| compound | space group | case | experiment | functional | remark | result |
|---|---|---|---|---|---|---|
| Rh1 Sr1 Zn1 | P4/nmm | - | - | PET-MAD-S 1.6 (machine-learned potential) | without LO-TO splitting | highest-frequency Γ mode without LO–TO splitting 198 cm-1 |
| Cr3 Ge1 | Pm-3n | -3% biaxial strain parallel to (001) | unstrained Cr3 Ge1 (A15, Pm-3n): band gap 0 eV (a metal, no gap) | PBEsol | - | theoretical electronic band gap 0.00 eV |
| K1 Li1 Se2 Zn1 | I-4m2 | - | - | r2SCAN+D3(BJ) | - | theoretical lowest direct bandgap 2.466 eV |
| Mg3Sc4Rh | P4/mmm | - | - | r2SCAN+rVV10 | - | spin polarization near the Fermi level 4.83 % |
| ordered Mg$_{0.2}$Zn$_{0.8}$S$_{0.2}$Se$_{0.8}$ | I-4m2 | ε_[001] = +1%, uniaxial | - | PBEsol | without LO-TO splitting | highest-frequency Γ mode without LO–TO splitting 342 cm-1 |
| ordered Hf$_{0.5}$Zr$_{0.5}$TaSi | I4mm | - | - | PBEsol | - | bulk modulus B 169 GPa |
| Ta2CrMn2Co | C2/m | - | - | r2SCAN | - | theoretical electronic band gap 0.00 eV |
| Ba2PdGa | R3m | - | - | TM | - | electronic DOS in a window of about ±0.2 eV centered on the Fermi energy 1.101 states/eV per atom; ⟨v$_F$⟩ 2.791 10⁵ m/s |
| Ca2 F6 Hg1 | Immm | - | - | HSE06 | - | theoretical electronic band gap 5.09 eV |
| NiAgIn4 | P4/mmm | at 6 GPa | - | HISS | - | volume per atom 20.1 A^3/atom |
| Al1 Lu1 O8 Ta2 | P2/m | - | - | r2SCAN | - | volume per atom 11.5 A^3/atom |
| Hg3 Pt1 Sn8 | Pm-3m | in the Zn$_3$PtSn$_8$ lattice | - | r2SCAN | - | lowest zone-centre optic mode frequency (negative when imaginary) 34.48 cm-1 |
| InGaBAlP4 | Pm | -3.6% uniaxial strain along [001], other dimensions held | - | PBEsol | - | lowest zone-centre optic mode frequency (negative when imaginary) 52.71 cm-1 |
| CaF2-type PtAl$_2$ | - | - | - | vdW-DF-cx | without LO-TO splitting | highest-frequency Γ mode without LO–TO splitting 298 cm-1 |
| Al1 Hf1 Ir1 Ru1 | F-43m | in the TiRuIrAl lattice | - | PBEsol | without LO-TO splitting | highest-frequency Γ mode without LO–TO splitting 340 cm-1 |
| Au2 S3 Sn1 Te1 Zn1 | Cm | - | - | BEEF-vdW | - | electronic DOS in a window of about ±0.2 eV centered on the Fermi energy 0.218 states/eV per atom |
| La3O4I | P4/mmm | - | - | SG4 | - | Hill shear modulus 30.28 GPa; aggregate Young's modulus Y (VRH) 77.20 GPa; elastic modulus C$_{11}$ 148.9 GPa; elastic modulus C$_{12}$ 52.15 GPa; elastic modulus C$_{13}$ 25.21 GPa |
| BaLa | P-3m1 | on the lattice of BaSr | - | HSE06 | - | electronic DOS in a window of about ±0.2 eV centered on the Fermi energy 1.583 states/eV per atom |
| Ga1 Mg1 Ti1 Zn1 | Pmmm | - | - | HISS | - | volume per atom 15.9 A^3/atom |
| Ca2 O4 Sn1 | Pbam | - | band gap 5.05 eV | vdW-DF3-opt1 | - | theoretical electronic band gap 2.82 eV |
| rocksalt TaO | - | - | - | MACE-MPA-0 (machine-learned potential) | - | E$_{form}$ -1.31 eV atom⁻¹ |
| Hf2 O8 Pb1 Zr1 | I-4 | - | - | PBEsol | - | electron effective mass 0.69 m0 |
| Mo2 Ru1 Ti2 | I4/mmm | - | - | PBEsol | - | isotropic Poisson ratio (VRH) 0.286; longitudinal sound speed in the polycrystalline material 6.516 km/s; v$_t$ (polycrystal) 3.566 km/s; Debye temperature from elastic constants 481.8 K |
| SrZrAs2O8 | C2/m | at 8 GPa | - | revPBE0 | - | theoretical electronic band gap 6.40 eV |
| Be1 Hg3 S4 | I-42m | (001)-plane biaxial strain: +1%, cell clamped out of plane | - | r2SCAN+D3(BJ)-ATM | - | theoretical electronic band gap 0.78 eV |
| In4Se3S2 | C2/m | - | - | PBEsol | - | E$_{form}$ -0.50 eV atom⁻¹ |
| LaInTe2 | R3m | +2% uniaxial strain along [11-20], other dimensions held | - | r2SCAN | - | total energy per atom referenced to zero strain 2.045 meV/atom; uniaxial tensile stress (negative in compression) 0.840 GPa |
| Ba2PCl | R-3m | - | - | PET-OMAD-S (machine-learned potential) | - | Hill shear modulus 15.76 GPa; aggregate Young's modulus Y (VRH) 40.08 GPa; elastic modulus C$_{11}$ 55.67 GPa; elastic modulus C$_{12}$ 19.37 GPa; elastic modulus C$_{13}$ 20.11 GPa; elastic modulus C$_{33}$ 37.43 GPa |
| Cu1 Ni1 Pt1 Ru1 | Pmmm | - | - | PBEsol | doubtful: the cell and its end members may not have kept one structure | mixing energy relative to PtNiCu$_2$ and PtNiRu$_2$ in the P4/mmm structure 135.3 meV/atom |
| Ag2 As1 S4 Zn1 | I-42m | - | - | PET-OMAD-S (machine-learned potential) | - | volume per atom 21.5 A^3/atom |
| Cs2CaCd2Se4 | C2/m | -2% biaxial strain in the (010) plane | - | PET-OMAD-S (machine-learned potential) | - | volume per atom 30.0 A^3/atom |
| Au2 Br1 Na3 | P4/mmm | - | - | HSE06 | - | theoretical electronic band gap 0.00 eV |